First-principles data

Al(C<sub>2</sub>H<sub>5</sub>)<sub>2</sub>F/Ni<sub>2</sub>Al<sub>3</sub>(10-11) (Al-terminated) by r²SCAN+rVV10//rev-vdW-DF2 (remark: the same calculation in rev-vdW-DF2 missed its lab check) => adsorption energy E<sub>ads</sub> (negative = bound) -2.05 eV, E<sub>f</sub> (vs. Al(s), CH<sub>4</sub>(g), HF(g), H<sub>2</sub>(g)) -0.23 eV
a free-standing (100) film of 6 cation layers cut from non-polar orthorhombic (Pbcn) Hf0.5Zr0.5O2, indexed on a 4.9 × 5.7 × 5.2 Å cell, Hf and Zr in alternate planes, with 1 × (O replaced by NH) on each face per 30 Å² cell by r²SCAN+rVV10 (remark: not checked against measurements; it may have no barrier to the lower form; only metastable) => modulus of the in-plane polar displacement u<sub>IP</sub> (cations relative to anions, slab centre) 0.059 Å, abs. OOP polar displacement, cations vs. anions, film center 0.000 Å
diamond (C), substitutional Pt, charge -1, spin 3/2, about Td symmetry, nucleus: C with 4 C at 1.52 to 1.55 Å, 3.94 Å from the atom with the most spin, mean of 12 alike by hybrid DFT (HSE06) => isotropic HFCC for ¹³C 13.5 MHz, b(¹³C) (where A∥ = a + 2b) 1.18 MHz, Voronoi spin population of the atom 0.029 electrons, local s-channel spin population (PAW-sphere projection) 0.006 electrons, integrated p spin density inside the atomic PAW sphere 0.016 electrons
CHf (space group Fm-3m), diffusion of interstitial Cd by DFT (r2SCAN) (remark: not checked against measurements) => migration energy for three-dimensional diffusion 2.63 eV, transition-state solution energy of Cd, highest saddle, vs. elemental bulk Cd 12.12 eV, energy cost of the true interstitial over the most stable form, where it replaces a host atom on its site 1.28 eV, activation energy for migration as a true interstitial, with no stop on a host atom's site 1.35 eV
TaC (space group Fm-3m), free-standing 1.79 nm thick (100) film, 8 atomic layers by DFT (r2SCAN) (remark: not checked against measurements) => per-atom excess energy E<sub>exc</sub> vs. bulk (0 K) 0.128 eV per atom, surface excess energy based on nominal area at 0 K 1.64 J/m2
Br-for-H exchanged 4H-SiC(0001) (9.2 per nm²) starting from one H on every top Si, removal of one surface atom as SiBr(g), 0.98 nm² cell by HSE06//r²SCAN+rVV10 (remark: not checked against measurements; a rebuilt layer, which a real surface needn't reach; an upper bound; on the hexagonally stacked one of this polytype's two terraces) => E<sub>removal</sub> (easiest site found, any ligands from the surface) 6.66 eV
model 2 of the amorphous SiO<sub>2</sub>/amorphous InGaZnO<sub>4</sub> heterostructure, O atom (bonded to 1 H at 0.99 Å, 1 Zn at 1.98 Å and 1 In at 2.01 Å; bonded to the added H; 0.9 Å into the amorphous InGaZnO4 from the interface) at a Ga vacancy with added H (charge 0; 1.3 Å into the amorphous InGaZnO4 from the interface) in a stack by HSE06 ΔSCF (remark: atoms' shifts narrowly missed their lab check; one small model of the interface; includes a wider rearrangement of the stack; atoms move off their sites) => E<sub>B</sub> − ⟨E<sub>B</sub>⟩ for O 1s (average taken inside the amorphous InGaZnO<sub>4</sub> without the defect) 0.65 eV
near-interface V_Mo in a-SiO<sub>2</sub>/1L MoS<sub>2</sub>, 3.1 Å into the monolayer MoS2 from interface 2, at a site bonded to 6 S by HSE06+D3(BJ) (remark: one site in one model; includes a wider rearrangement of the stack; the carrier is trapped on other atoms nearby; not converged with the cell's size; this method missed its lab check) => effective electron correlation energy, U_eff, of the defect in charge state 0 0.57 eV, effective electron correlation energy, U_eff, of the defect in charge state -1 0.70 eV
GeSe in the amorphous state, reaction Ge-Ge + CH3OH → Ge-OCH3 + H-Ge of one molecule with one Ge-Ge bond, at one 2.72 Å bond picked as typical, with the attacked Ge bonded to 2 Se and 1 Ge, and the leaving Ge to 2 Se and 2 Ge at angles of 114°, 115° and 127° to the bond by r²SCAN+rVV10 (remark: not checked against measurements; a learned potential made the glass; includes a lasting rearrangement of the glass) => ΔE(free molecule + empty glass → pre-reaction complex) 0.55 eV
amorphous gallium-zinc oxide (1:1 Ga:Zn), Zn atom (neighbours O at 1.91, 2.00 and 2.12 Å; H at 1.58 Å; nearest metal Zn at 2.92 Å; 1.58 Å from the defect) at an O vacancy with one H 2.2 Å away (charge -1; as H on metal; the missing O was bonded to 1 Ga and 3 Zn; the metals nearest to the vacant site are Zn at 1.5 Å, Zn at 1.9 Å, Zn at 2.1 Å, Ga at 2.3 Å and Ga at 3.4 Å) by r²SCAN ΔSCF (remark: not checked against measurements; a learned potential made the glass; the structure isn't a minimum in HSE06; metals trap two of the electrons; without the cell's charged background, about 0.2 eV higher per unit of positive charge) => Zn 2p core-level binding energy shift relative to the Zn average in the defect-free film -0.16 eV
dissociation of adsorbed SiC into adsorbed C and Si atoms on the Al/Co-terminated CoAl(110) surface by r²SCAN+rVV10//rev-vdW-DF2 (remark: not checked against measurements; the slab's lower magnetic state isn't used) => ΔE<sub>rxn</sub> (species adsorbed separately) -0.94 eV
reactant complex of the gas-phase ligand exchange Ni(CH2CHCH2)Cp + Al(C2H5)3 → Ni(C2H5)Cp + Al(CH2CHCH2)(C2H5)2, singlet by ωB97M-V//ωB97X-D3(BJ) (remark: not checked against measurements) => enthalpy at 298 K with respect to the infinitely separated reactants -39.3 kJ/mol